formula  symmetry  functional  total magnetic moment per atom [μB per atom]
RaGeSi5N8  No. 8  HSE  0.00